We ran HSE06+SOC on In0.375Ga0.625As0.5625P0.4375/AlAs on GaAs(001) and found that its conduction-band edge of the second layer above that of the first layer is 0.191 eV, its valence-band edge of the first layer above that of the second layer is 0.459 eV, its calculated bandgap of the first layer is 1.321 eV and its calculated bandgap of the second layer is 1.971 eV.